Computed values

| crystal | space group | functional | result |
|---|---|---|---|
| orthorhombic InAl4P4N | Imm2 | SOGGA11 | bulk modulus 96 GPa |
| Re2SnS6 | P3m1 | rev-vdW-DF2 | density of states within about 0.2 eV of the Fermi energy 0.490 states/eV per atom |